{"formula": "Zr₄CN₃", "sg": "Amm2", "xc": "AM05", "volume [Å³/atom]": 12.4}
{"formula": "Zr₂AgIn", "sg": "Cmmm", "xc": "DFT-r2SCAN", "ρ(300 K) [μΩ-cm]": 24.8}
{"formula": "fluorite-type PtSn₂", "sg": "Fm3̄m", "case": "+1% biaxial strain in the (111) plane", "xc": "DFT-HSE06", "remark": "without LO-TO splitting", "ω_max(Γ) [cm⁻¹]": 146}
{"formula": "Na₂HgSiSe₄", "sg": "I4̄2m", "xc": "HISS", "θD from the mean sound velocity [K]": 180.9}
{"formula": "W₃SiGe₅", "sg": "C2", "xc": "DFT-r2SCAN", "formation energy [eV atom⁻¹]": 0.16}
{"formula": "CaScLi₂Ga₂", "sg": "P3̄m1", "case": "+1.5% biaxial strain in the (0001) plane", "xc": "DFT-HSE06", "remark": "without LO-TO splitting", "ω_max(Γ) [cm⁻¹]": 380}
{"formula": "NbW4Mo", "sg": "C2/m", "case": "-1.5% uniaxial strain along [010]", "xc": "DFT-PBEsol", "density of electronic states g(E) within roughly 0.2 eV on either side of the Fermi level [states/eV per atom]": 0.409, "E_strained − E_unstrained [meV/atom]": 3.779, "σ (uniaxial, tension positive) [GPa]": -4.946}
{"formula": "MgIn₂GeN₄", "sg": "I4̄2m", "xc": "DD-RSH-CAM", "computed direct band gap [eV]": 2.064}
{"formula": "tetragonal scheelite BiVO₄", "sg": "I4₁/a", "case": "+2% biaxial strain in the (001) plane, other dimensions held", "xc": "DFT-PBEsol", "computed energy gap [eV]": 2.18}
{"formula": "MgTi₅", "sg": "P6̄m2", "case": "at 10 GPa", "xc": "DFT-HSE06", "remark": "without LO-TO splitting", "ω_max(Γ) [cm⁻¹]": 329}
{"formula": "LiZnAsO4", "sg": "I-4", "case": "on the lattice of LiZnPO4", "xc": "WC", "computed direct band gap [eV]": 3.628}
{"formula": "ZrGaTl2", "sg": "I4/mmm", "xc": "DFT-PBEsol", "θD from the mean sound velocity [K]": 242.4}
{"formula": "In₃Al₄P₇", "sg": "R3m", "case": "+3.6% uniaxial strain along [1-100]", "xc": "DFT-HSE06", "computed direct band gap [eV]": 2.333}
{"formula": "LiTiRhPb", "sg": "F4̄3m", "case": "+0.5% uniaxial strain along [001]", "xc": "PET-OMat-S (machine-learned potential)", "volume [Å³/atom]": 16.4}
{"formula": "TiNbAl", "sg": "P6₃/mmc", "case": "+2.4% shear strain between [11-20] and [1-100]", "xc": "DFT-r2SCAN", "density of electronic states g(E) within roughly 0.2 eV on either side of the Fermi level [states/eV per atom]": 0.425, "E_strained − E_unstrained [meV/atom]": 2.595, "τ [GPa]": 2.050}
{"formula": "In₂YSi₂", "sg": "I4/mmm", "xc": "DFT-r2SCAN", "ρλ along the c-axis [10⁻¹⁶ Ω m²]": 5.880}
{"formula": "LaSnN₂I", "sg": "P2₁/m", "case": "at 2 GPa", "xc": "DFT-HSE06", "remark": "without LO-TO splitting", "ω_max(Γ) [cm⁻¹]": 699}
{"formula": "Zr₃TiO₈", "sg": "P4̄3m", "xc": "DFT-r2SCAN", "lattice constant a [angstrom]": 5.078, "density ρ [g cm⁻³]": 5.702, "average distance from each atom to its closest neighbor [angstrom]": 2.000}
{"formula": "Sr₂SeTe", "sg": "R3m", "xc": "DFT-HSE06", "computed direct band gap [eV]": 3.236}
{"formula": "WMoSe2S2", "sg": "P1", "xc": "rVV10", "harmonic mean of the directional hole effective masses [m_e]": 0.856, "GH [GPa]": 33.15, "polycrystalline Young's modulus (Hill) [GPa]": 82.53, "max. Γ phonon freq. (computed cell) [cm⁻¹]": 404.1, "WMoSe₄–WMoS₄ mixing energy (Cm endmembers as reference) [meV/atom]": -1.747, "Poisson's ratio from the Hill-averaged bulk and shear moduli": 0.245}
{"formula": "ZrScInAl", "sg": "I4/mmm", "xc": "DFT-PBEsol", "lowest optical-branch frequency at the BZ center (negative for an imaginary mode) [cm⁻¹]": 107.0}
{"formula": "Cu₂In₃", "sg": "P3̄m1", "xc": "DFT-PBEsol", "volume [Å³/atom]": 18.9}
{"formula": "MnRh₂Ga", "sg": "Fm3̄m", "xc": "DFT-r2SCAN", "density of electronic states g(E) within roughly 0.2 eV on either side of the Fermi level [states/eV per atom]": 0.590, "mean Fermi velocity ⟨vF⟩ [10⁵ m/s]": 3.177, "spin polarization near the Fermi level [%]": 62.44, "maximum local spin moment [Bohr magnetons]": 3.849}
{"formula": "Ag₂HfWO₆", "sg": "R3̄", "xc": "PET-OMAD-S (machine-learned potential)", "GH [GPa]": 65.81, "polycrystalline Young's modulus (Hill) [GPa]": 176.2, "C11 [GPa]": 282.4, "C12 [GPa]": 128.6, "C13 [GPa]": 145.0, "C33 [GPa]": 238.1}